{"formula": "magnesium hafnium nitride (MgHf3N4)", "sg": "Pm-3m, cubic", "xc": "PBEsol", "Poisson's ratio (Hill average)": 0.209, "longitudinal speed of sound in a polycrystal [km/s]": 6.651, "transverse speed of sound in a polycrystal [km/s]": 4.034, "elastic Debye temperature [K]": 594.2}
{"formula": "vanadium indium gallium oxide (V3InGa2O9)", "sg": "P2_1, monoclinic", "xc": "PBE+U", "formation energy [eV per atom]": -2.20}
{"formula": "ordered Cd0.5Hg0.25Mg0.25Te", "sg": "Cm, monoclinic", "xc": "LDA", "electron effective mass [electron masses]": 0.05}
{"formula": "Nb3Mo13 intermetallic", "sg": "Amm2, orthorhombic", "xc": "r2SCAN", "volume [Å³ per atom]": 16.0}